r2SCAN+rVV10 predicts that the band of the bend of OH bonded to Hf and Ti (one mode per cell) at the reacting site after the step Hf-O-H* + TiCl4 → Hf-O-TiCl3* + HCl (earlier: HfCl4 binds at O-H and loses Cl as HCl, then H2O replaces the grafted group's Cl with OH, releasing HCl (three times)) on Q³ α-cristobalite SiO₂(101) surface (4.9 SiOH nm⁻²) (simulation cell of 1.6 nm²) (remark: such values missed their lab check in r2SCAN+rVV10; the product may have lower forms) has a band position (harmonic approximation) of 769 1/cm.